## Rb2MgHgF6 (Fm-3m)
r2SCAN results
bulk modulus: 69 GPa

## Ti3TaTl2C2 (P3m1)
PBEsol results
bulk modulus: 145 GPa

## Cu<sub>3</sub>Bi (Pmmn, No. 59)
PET-OMat-S (machine-learned potential) results
bulk modulus: 87 GPa

## Nb2WCo4Ni (Pmmm)
PET-OMat-S (machine-learned potential) results
bulk modulus: 215 GPa

## ZrNbPd12Sb2 (I4/mmm)
PET-OMat-S (machine-learned potential) results
bulk modulus: 151 GPa

## ScTiMn2 (P4/mmm)
PET-OMat-S (machine-learned potential) results
bulk modulus: 103 GPa

## CuCo2Al3 (I4/mmm)
r2SCAN results
bulk modulus: 176 GPa

## SrAg<sub>3</sub> (Pmmn, No. 59)
PBEsol results
bulk modulus: 41 GPa

## B<sub>7</sub>N<sub>2</sub>P<sub>5</sub> (I-4m2, No. 119)
PET-OMat-S (machine-learned potential) results
bulk modulus: 183 GPa

## Sr<sub>3</sub>Fe<sub>2</sub>O<sub>4</sub>Br<sub>2</sub> (I4/mmm, No. 139), on the lattice of Sr3Fe2O4Cl2
PET-OMat-S (machine-learned potential) results
bulk modulus: 77 GPa

## AuSnSb (F-43m, No. 216)
r2SCAN results
bulk modulus: 74 GPa

## La<sub>2</sub>NOCl (P3m1, No. 156)
PBEsol results
bulk modulus: 72 GPa

## SnHg<sub>3</sub>Se<sub>4</sub> (I4/mmm, No. 139)
PET-OMat-S (machine-learned potential) results
bulk modulus: 53 GPa

## CaMnSb<sub>2</sub> (P4/nmm, No. 129)
PBEsol results
bulk modulus: 47 GPa

## Ca3Al3Si2TaO14 (P321)
PBEsol results
bulk modulus: 110 GPa

## bismuth oxytelluride (I4/mmm, No. 139)
SevenNet-0 (machine-learned potential) results
bulk modulus: 65 GPa